DFT results

ωB97M(2)//PBE0-D3(BJ) run on gas-phase reaction InH2(NiPr2) → InH3 + iPrN=CMe2 (remark: not checked against measurements) finished: ΔrH(298 K) = 90.1 kJ mol⁻¹
PBE0-D3(BJ)//ωB97X-D3(BJ) run on the gas-phase dissociative ionization e⁻ + PF5 → PF4 + F⁺ + 2 e⁻ (remark: not checked against measurements) finished: Eth (thermochemical, 0 K) = 22.79 eV